Mn3Sn in P63/mmc, (0001) surface, 4.3 Å film
functional: DFT-PBE
magnetization M: 2.53 μ_B/atom

MnGa, slab cut parallel to the (110) plane, thickness ≈ 9 Å, indexed as {100} in the underlying cubic cell, Al substituted for the outermost Ga
functional: DFT-PBEsol
magnetization M: 1.18 μ_B/atom